First-principles data

[HSE06 with spin–orbit coupling] junction between Mg0.8125Hg0.1875Te and Mg0.25Cd0.75Te, strained to CdTe (110): electron barrier from the first layer into the second = -0.0892 eV, hole barrier from the first layer into the second = -0.255 eV, calculated first layer's gap = 1.98 eV, calculated second layer's gap = 1.64 eV
[HSE06 with spin–orbit coupling] In0.25Ga0.75Sb/In0.375Al0.625Sb on In0.125Al0.875Sb(001): electron barrier from the first layer into the second = 0.711 eV, hole barrier from the first layer into the second = 0.234 eV, calculated first layer's gap = 0.323 eV, calculated second layer's gap = 1.27 eV